Simulation summary

Crystal  Symmetry  Functional  Remark  Calculated energy gap [eV]
Cu12TaO4(PO4)3  P3m1  r2SCANh  -  1.05
PdZr₃  Cmcm  HSE06 hybrid DFT  -  0.00
Ga₇InAg₁₆B₈Se₃₂  I4̄  HSE06 hybrid DFT  -  1.86
CaSbF₅  Cmcm  G0W0 with spin-orbit coupling  -  8.13
Ba₂SiTe₂Se₂  P2₁/m  HSE06 hybrid DFT  -  2.30
Mg₂LiIO₆  R3  HSE06 hybrid DFT  -  4.93
InSmS₃  R3c  HSE06 hybrid DFT  4f levels left out  2.56
LiGeSbTe₃  Cm  HSE06 hybrid DFT  -  0.21